Computed values

Q: What does r²SCAN+rVV10 give for Al cluster with 5 atoms on Pt(111) (lowest form found, unreacted with the surface) (remark: this method missed its lab check; a larger cell may hold a lower, longer shape; rests on an intact structure that is metastable against reacting with the surface; the program warned about an electronic state)?
A: The energy to remove one atom from the cluster as an isolated adatom is -0.23 eV.

Q: What does DFT-r2SCAN give for wurtzite GaN with In on 8.33% of the cation sites ((0001) film at +1% biaxial strain, one quasi-random Ga44In4N48 cell) (remark: the same calculation in HSE06 missed its lab check)?
A: The calculated energy band gap (counting any defect levels) is 2.0 eV.

Task: estimate the LAK ΔSCF on r²SCAN geometries result for an In atom (with a share of the trapped electrons; neighbours O at 2.14, 2.25, 2.26, 2.29 and 2.46 Å; nearest metal Zn at 2.69 Å; 1.94 Å from the defect) at an O vacancy (charge 0; the missing O was bonded to 1 In and 3 Zn; nearest metals Zn at 1.6 Å, Zn at 1.8 Å, In at 1.9 Å, Zn at 2.5 Å and Ga at 3.3 Å) in glassy InGaZnO₄ (remark: not checked against measurements; a learned potential made the glass).
Answer: core-electron binding energy shift ΔCEBE of In 3d from the In mean in the defect-free film -0.40 eV

Q: What does RPBE + a wind-force scattering model give for the jump of one solute Mg atom into a neighboring W vacancy in W (space group No. 229) (2.74 Å jump with fractional vector 0.5, 0.5, 0.5) (remark: the same calculation in r2SCAN missed its lab check; the calculated sign isn't robust; its sign is often wrong in transition metals)?
A: The wind effective valence times resistivity, K, with the current parallel to the atomic jump (negative sign for a wind force along the electron flow) is 4 μΩ·cm.